With DFT-r2SCAN, we obtain for vacancy-mediated migration of Ti in cubic NiAl in Pm$\bar{3}$m, cubic (on Ni's site, paired with a vacancy of Ni) a magnetic moment of Ti at the transition state of 0.89 μB, a relaxation volume ΔV$_{rel}$ at the transition state of 12.9 Å3, a closest Ti-Al contact in the saddle-point configuration of 2.58 Å and a closest Ti-Ni contact in the saddle-point configuration of 2.81 Å.